Compound & Symmetry & Case & Functional & Result & measured \\
\hline
CrB-type scandium monosilicide & #63 & +2% biaxial strain in the (100) plane & r²SCAN & N(E) within ~0.2 eV of E$_F$ 0.520 states/eV per atom; average Fermi velocity 4.395 10⁵ m/s; strain energy per atom 9.771 meV atom⁻¹; average of the two in-plane principal stresses (tension taken as positive) 4.126 GPa & - \\
Hf$_2$FePtSb$_2$ & #122 & -2.4% biaxial strain in the (001) plane & HSE06 & strain perpendicular to the (001) plane 1.905 % & - \\
Y$_3$Ga$_3$In$_2$N$_8$ & #10 & - & GGA-PBEsol & effective mass of electrons 0.19 m0 & - \\
LaRu2Si & Cmcm & at 16 GPa & PET-MAD-S 1.6 (machine-learned potential) & volume 17.2 A^3/atom & - \\
TiSe$_2$ (titanium diselenide) & #60 & - & r²SCAN & photon energy at which the absorption coefficient reaches 10 μm⁻¹ 0.805 eV; reflectivity at 589 nm 48.78 %; optical constant n at 589 nm 3.128; k at 589 nm 2.718; optical constant n at 193 nm 0.988; k at 193 nm 1.351 & TiSe2 (P-3m1): refractive index 5.92 \\
K$_2$LiNiF$_6$ & #225 & - & PBE+U & formation energy from the elements -2.70 eV per atom & - \\
SnCd$_2$HgS$_4$ & #121 & - & PET-OMat-S (machine-learned potential) & volume 28.3 A^3/atom & - \\
tetragonal YNbO4 & I41/a & - & r²SCAN & median photon energy of the optical transitions 8.596 eV & - \\